According to r²SCAN+rVV10, an m-ZrO₂ (1̄11) slab in vacuum (P21/c, 6 cation layers) (bare, defects per 44 Å²: 2 Gd on Zr and 1 V_O, dopant position: cation layer 2 (surface = 1)) (remark: not checked against measurements; includes a move of the O vacancy to the surface) has a d_min(Gd–V_O) of 4.60 Å.